Simulation summary

Within RPBE//r2SCAN+rVV10, the reaction O-SiH2I* + H2O + H2O → O-SiH2(OH)* + HI + H2O (co-reactant's ligand exchange; following O-H* + SiH2I2 → O-SiH2I* + HI; the grafted Si is bonded to one O of the surface) on hydroxylated (101) surface of α-cristobalite SiO2, 4.9 OH nm⁻², all single silanols (surface supercell of 1.63 nm²) (remark: not checked against measurements) is found to have a co-adsorption energy of both molecules before reaction (negative if bound) of -0.66 eV, a reaction energy (from the separated reactants to the separated products) of -0.09 eV, a reaction energy (from the separated reactants to the separated products, at the best site found) of -0.34 eV, a reaction energy (from the separated reactants to the adsorbed products, before desorption) of -0.49 eV and a desorption energy of both gaseous products of 0.39 eV.